| compound | space group | case | method | remark | result |
|---|---|---|---|---|---|
| HfFeP | Pnma | S-for-P substitution (S_P), substituted fraction x = 1/8 | r2SCAN | - | density of electronic states g(E) within roughly 0.4 eV on either side of the Fermi level 0.606 states/eV per atom |
| ordered BaMg2In1.5Ga0.5 | P-4m2 | neutral Mg-site vacancy (V_Mg) (site 2 of 3), cell size N_atoms = 30 | PBEsol | doubtful: the average over energy may be far from the value at the Fermi level itself, and can even change the other way | density of electronic states g(E) within roughly 0.4 eV on either side of the Fermi level 0.591 states/eV per atom |
| Zr4GaSi | I422 | - | LDA | - | density of electronic states g(E) within roughly 0.4 eV on either side of the Fermi level 0.874 states/eV per atom |
| Hf3Ta4NbC8 | P2/m | P-for-C substitution (P_C) (next to 3 Hf, 1 Nb and 2 Ta), substituted fraction x = 1/16 | HISS | - | density of electronic states g(E) within roughly 0.4 eV on either side of the Fermi level 0.227 states/eV per atom |
| CrIr2Zn | P4/mmm | neutral Ir-site vacancy (V_Ir), cell size N_atoms = 32 | vdW-DF3-opt2 | - | density of electronic states g(E) within roughly 0.4 eV on either side of the Fermi level 0.772 states/eV per atom |
| LaScAl4 | F-43m | Zr-for-La substitution (Zr_La), 25% Zr-doped | HSE06 | - | density of electronic states g(E) within roughly 0.4 eV on either side of the Fermi level 0.417 states/eV per atom |
| Bi2Te3-type indium(III) telluride | - | - | PBEsol | - | density of electronic states g(E) within roughly 0.4 eV on either side of the Fermi level 0.380 states/eV per atom |
| chromium gallium carbide MAX phase | - | Zr-for-Ga substitution (Zr_Ga), 12.5% Zr-doped | HSE06 | - | density of electronic states g(E) within roughly 0.4 eV on either side of the Fermi level 0.391 states/eV per atom |
| Hf3Cu4Si2 | P-62m | neutral Si-site vacancy (V_Si), cell size N_atoms = 27 | HSE06 | - | density of electronic states g(E) within roughly 0.4 eV on either side of the Fermi level 0.345 states/eV per atom |
| Co3Pd2 | P3m1 | - | r2SCAN | - | density of electronic states g(E) within roughly 0.4 eV on either side of the Fermi level 0.787 states/eV per atom; spin polarization near EF -66.40 %; largest single-site spin moment (m_max) 2.179 μB |
| AgAl | P3m1 | Zn-for-Al substitution (Zn_Al) (site 1 of 3), 16.7% Zn-doped | PBEsol | - | density of electronic states g(E) within roughly 0.4 eV on either side of the Fermi level 0.313 states/eV per atom |
| Fe2Co3Ge | P-3m1 | neutral Ge vacancy, 36-atom cell | LDA | doubtful | density of electronic states g(E) within roughly 0.4 eV on either side of the Fermi level 0.978 states/eV per atom; spin polarization near EF -54.99 %; net spin magnetisation per cell 57.56 μB |
| LaRu2Ga2 | I4/mmm | - | HSE06 | - | density of electronic states g(E) within roughly 0.4 eV on either side of the Fermi level 0.346 states/eV per atom |
| ordered Pt5In0.5Ga2.5 | P2/m | - | HSE06 | - | density of electronic states g(E) within roughly 0.4 eV on either side of the Fermi level 0.224 states/eV per atom; formation energy referenced to the Pbam phases of Pt5Ga3 and Pt5In3 18.72 meV per atom |
| TiNbWAl9 | Cm | Hf-for-Nb substitution (Hf_Nb), substituted fraction x = 1/5 | r2SCAN | - | density of electronic states g(E) within roughly 0.4 eV on either side of the Fermi level 0.233 states/eV per atom |
| Y4Rh3Pd | P4/mmm | Pt-for-Rh substitution (Pt_Rh) (site 3 of 3), substituted fraction x = 1/12 | HSE06 | - | density of electronic states g(E) within roughly 0.4 eV on either side of the Fermi level 0.450 states/eV per atom |